1. bismuth aluminum telluride BiAlTe₃ (P2₁/m): DFT (PBEsol) shortest nearest-neighbor distance 2.548 angstrom
2. Mg₂Rh₂Al intermetallic (P4/mbm), (100) surface, film 6.3 angstroms in thickness: r2SCAN+rVV10 DOS within ~0.2 eV of E_F 0.427 states/eV per atom
3. Mn12AlGa3 (Im-3m): DFT (PBEsol) DOS within ~0.4 eV of E_F 1.361 states/eV per atom, spin polarization P close to the Fermi level 42.21 %, max. atomic spin moment m_s 1.461 μB, E_MAE (easy axis > 0) 0.000 meV/atom, MCA energy density (+ easy axis, − easy plane) 0.000 MJ/m³, element-resolved orbital moment for the most magnetic element 0.008 μB
4. Al3B3N3Sb2P (P31m): r2SCAN meta-GGA ΔH_f -0.48 eV per atom
5. L12 CoPt₃, nickel at the platinum position (Ni_Pt), 1 out of 24: r2SCAN meta-GGA DOS within ~0.4 eV of E_F 0.780 states/eV per atom, spin polarization P close to the Fermi level -23.51 %, max. atomic spin moment m_s 2.262 μB
6. ordered Mg₀.₅Cd₀.₅S (Pmc2₁), (010) surface, film 21.1 angstroms in thickness: HSE06 hybrid DFT surface energy per unit area 0.41 J/m²
7. Mn₃Fe₂Co₂ intermetallic (R3m), (112̄0) surface, film 3.6 angstroms in thickness: r2SCAN meta-GGA DOS within ~0.2 eV of E_F 0.660 states/eV per atom, spin polarization P close to the Fermi level -52.87 %, max. atomic spin moment m_s 3.892 μB
8. cesium silver gold selenide CsAgAu₂Se₂ (C2/m), potassium at the cesium position (K_Cs), 1 out of 6: r2SCAN+rVV10 (remark: doubtful: it relaxed to a cell whose proportions differ from the given one's by over 8%) calculated maximum bandgap in the neighbourhood of the Fermi energy 1.632 eV, calculated energy separation between the highest filled and lowest empty states 1.632 eV
9. layered hexagonal MgMoN₂, lead at the molybdenum position (Pb_Mo), 1 out of 8: optB88-vdW calculated maximum bandgap in the neighbourhood of the Fermi energy 0.430 eV, calculated energy separation between the highest filled and lowest empty states 0.000 eV
10. copper bismuth sulfide CuBiS₂ (R3̄m), (112̄0) surface, film 8.3 angstroms in thickness: rVV10 calculated E_g^dir 1.559 eV; vs lab value: bulk CuBiS2 (Pnma): band gap = 1.65 eV
11. calcium tin antimonide Ca₅Sn₂Sb (I4/mcm), neutral nitrogen interstitial (Nᵢ), 32-atom simulation cell, with respect to the elemental phases: DFT (PBEsol) defect formation energy -1.43 eV
12. strontium gold germanide SrAu₆Ge (R3̄m): PET-OMat-S (machine-learned potential) volume 22.7 Å3/atom
13. Zr₂ZnIn intermetallic (P4/mmm): PET-MAD-S 1.6 (machine-learned potential) ΔH_f -0.36 eV per atom
14. Sr2Ir (Fm-3m), (110) surface, 12.6 Å film: r2SCAN meta-GGA DOS within ~0.2 eV of E_F 0.908 states/eV per atom
15. CmAs (Fm3̄m), (001) surface, film 5.8 angstroms in thickness: DFT-LDA magnetization M 3.48 μ_B/atom
16. C14 TaCo₂ (P6₃/mmc), zirconium at the cobalt position (Zr_Co) (site 1 of 2), 1 out of 24: r2SCAN+rVV10 substitution energy 1.09 eV
17. titanium tungsten carbide Ti₂WC₂ (R3m), molybdenum at the tungsten position (Mo_W), 25% Mo substitution: DFT (PBEsol) DOS within ~0.4 eV of E_F 0.408 states/eV per atom
18. TiMo₃C₂N₂ (P6̄m2): r2SCAN meta-GGA lattice parameter a 2.902 angstrom, c lattice constant 11.29 angstrom
19. magnesium cadmium zinc telluride Mg₃CdZn₂Te₆ (P1), sulfur at the tellurium position (S_Te) (site 5 of 6), 1 out of 24: HSE06 hybrid DFT lattice parameter a 4.475 angstrom, unit cell dimension b 8.983 angstrom, c lattice constant 10.04 angstrom, avg. dopant–NN distance (4 neighbors) 2.529 angstrom, ΔV_atom/V_atom -1.490 %
20. Y₃AgPd₂Si₂Ge (Amm2): DFT-LDA (remark: doubtful: it includes the strain energy of another functional's geometry) formation energy referenced to the P6̄2m phases of Y₃Ag₃Si₂Ge and Y₃Pd₃Si₂Ge 6.387 meV/atom
21. tantalum cadmium bromide Ta₂CdBr₆ (C2/m): r2SCAN+D3(BJ) average nearest-neighbor distance around Ta (CN = 6) 2.705 angstrom
22. TiRu2NiAl2 (P4mm), Mo substituting for Ti, 1 in 4: HSE06 hybrid DFT DOS within ~0.4 eV of E_F 0.306 states/eV per atom
23. InGa₃N₂Sb₂ (R3m): DFT (PBEsol) K_0 72 GPa
24. Li₂Cu₂In₈As₃PS₈ (Pm): r2SCAN meta-GGA density ρ 4.570 g cm⁻³, mean nearest-neighbor separation 2.447 angstrom, lattice parameter a 8.240 angstrom, unit cell dimension b 4.106 angstrom, c lattice constant 16.88 angstrom, cell angle beta (conventional cell) 90.00 deg